DFT results

Y solute substituting for Mo at the 71° mixed dislocation with Burgers vector 1/2⟨111⟩ in Mo in Im-3m, cubic (1/2⟨111⟩(110) slip system, dislocation line along ⟨111⟩, one defect every 8.1 Å along the dislocation) was studied in DFT (PBEsol), where its distance from Y to its nearest atom (in the bulk) equals 2.79 Å and its Löwdin charge of Y (in the bulk) equals -0.48 e.
one Y interstitial in carbon-doped oxide (SiCOH) with one in four bridges being CH₂ (defect charge 0, energetically preferred site of each cell, arithmetic mean over cells) was studied in r2SCAN meta-GGA (remark: this method missed its lab check; the glass is a bond-switching model), where its distance from Y to its nearest atom equals 2.11 Å.
an extra Y atom in amorphous Ta3N5 (charge +3, mean over cells' lowest sites) was studied in r2SCAN meta-GGA (remark: this method missed its lab check; a learned potential made the glass), where its distance from Y to its nearest atom equals 2.25 Å.